Calculated properties

Calculations on Cs₂ReBr₆ (space group No. 225) with r2SCAN+rVV10 yield a density of 5.14 g/cm³, an energy above competing phases of -111 meV/atom and a cohesive energy of 3.33 eV/atom.

With r2SCAN, we obtain for NaMn₂CuP₂ (space group No. 107) a theoretical band gap of 0.6 eV.